Computed values

crystal  symmetry  case  theory  average DOS within approximately ±0.2 eV of the Fermi level [states/eV per atom]
Ni2AgSn  Ama2  (100) surface, 8.8 Å film  r2SCAN  0.702
In4SbTe3  I4/mmm  (100) surface, 6.1 Å film  PBEsol  0.283